Simulation summary

According to r2SCAN+U, lithium orthoniobate (Li3NbO4) (I-42m, No. 121) has a calculated least direct gap of 5.84 eV.
At the hybrid DFT (HSE06) level, MoBO3 (P-6m2, No. 187) (no spin) shows a calculated least direct gap of 1.26 eV and a density of 4.24 g/cm³.
According to hybrid DFT (HSE06), phosphorus oxyfluoride (POF3) (P-3m1, No. 164) has a calculated least direct gap of 8.18 eV.
At the hybrid DFT (HSE06) level, KNa5AlAs3 (C2/m, No. 12) shows a calculated least direct gap of 1.30 eV.
According to hybrid DFT (HSE06), TlGaAl2S5 (Pna2_1, No. 33) has a calculated least direct gap of 3.73 eV.
At the hybrid DFT (HSE06) level, Sc4Ga4Ti7GeNb4Sb4O48 (Cm, No. 8) shows a calculated least direct gap of 3.99 eV.
At the hybrid DFT (HSE06) level, cesium perrhenate (CsReO4) (Pnma, No. 62) shows a calculated least direct gap of 6.05 eV.
According to hybrid DFT (HSE06), Rb3As4OCl6F7 (P1) has a calculated least direct gap of 5.05 eV, a calculated band gap with spin-orbit coupling of 5.03 eV, a density of 2.62 g/cm³ and an energy above competing phases of 19 meV/atom.